DFT results

AlN (P63mc) (wurtzite structure, in shear on (11-22) along [11-2-3], other stresses relaxed) was studied in HSE06 on r2SCAN geometries (remark: the same calculation in r2SCAN missed its lab check), where its ideal shear strength τ_max (estimated at the strain where the r2SCAN stress peaks) equals 13.7 GPa.
Ta (Im-3m) (under a constant hydrostatic pressure of 8 GPa, in shear on (112) along [-1-11], other stresses relaxed, stress and strain counted from the hydrostatic state) was studied in RPBE (remark: not checked against measurements; in r2SCAN an instability sets in before the peak), where its theoretical shear strength at the first true-stress peak equals 6.86 GPa and its engineering shear strain γ at the ideal shear strength equals 19.4 %.